DFT results

At the DFT-r2SCAN level, the (001) surface of LiCu3 in Pmmn (remark: on (001), C next to Cu, O to Cu and Li) shows an energy barrier for CO₂ dissociation from the molecularly adsorbed state (r²SCAN) of 0.83 eV, a r²SCAN transition state energy for dissociative chemisorption of CO₂ of -0.09 eV and a r2SCAN dissociative adsorption energy of CO₂ (adjacent fragments) of -0.70 eV.